Simulation summary

Task: estimate the r2SCAN+rVV10 result for the hexagonal Mg(10$\bar{1}$0)/monoclinic Ni$_3$Sn$_4$(100) interface, coincidence cell 2.
Answer: shortest distance across 2.47 Å

Task: estimate the r2SCAN+rVV10 result for the fcc Au(111)/rhombohedral Ga$_2$O$_3$(0001) interface.
Answer: shortest distance across 2.69 Å and interface dipole -0.231 eV

Q: What does r2SCAN+rVV10 give for the cubic TiIr$_3$(111)/trigonal SrSb$_2$O$_6$(11$\bar{2}$0) interface?
A: The shortest distance across is 1.98 Å and the interface dipole is 0.518 eV.

Task: estimate the r2SCAN+rVV10 result for the fcc Pt(110)/perovskite CaSnO$_3$(100) interface, coincidence cell 2.
Answer: shortest distance across 1.97 Å and interface dipole -0.186 eV

Q: What does r2SCAN+rVV10 give for the β-Mo$_2$N(001)/orthorhombic SrZrO$_3$(010) interface?
A: The shortest distance across is 2.14 Å and the interface dipole is 0.944 eV.

Task: estimate the r2SCAN+rVV10 result for the delafossite PtCoO$_2$(11$\bar{2}$0)/rhombohedral CuAlO$_2$(11$\bar{2}$0) interface, coincidence cell 2.
Answer: shortest distance across 1.87 Å and interface dipole 0.594 eV

Task: estimate the r2SCAN+rVV10 result for the monoclinic MoO$_2$(10$\bar{1}$)/zinc-blende BeTe(110) interface.
Answer: shortest distance across 1.52 Å and interface dipole -0.348 eV

Task: estimate the r2SCAN+rVV10 result for I4/mmm In(001) on P42/mbc PdSe(100).
Answer: shortest distance across 2.64 Å and interface dipole -1.10 eV

Q: What does r2SCAN+rVV10 give for C2/m Nb2Se(001) on C2/m MgMoO4(110)?
A: The shortest distance across is 2.27 Å and the interface dipole is 0.193 eV.

Q: What does r2SCAN+rVV10 give for the cubic ScPt(110)/tetragonal SnO$_2$(110) interface, coincidence cell 3?
A: The shortest distance across is 2.20 Å and the interface dipole is -1.93 eV.

Q: What does r2SCAN+rVV10 give for the orthorhombic Pd$_3$B(001)/cubic ZnS(110) interface?
A: The shortest distance across is 1.85 Å and the interface dipole is 0.0406 eV.

Q: What does r2SCAN+rVV10 give for P4/mmm NbIr(101) on Fm-3m MgO(100)?
A: The shortest distance across is 2.20 Å and the interface dipole is 2.08 eV.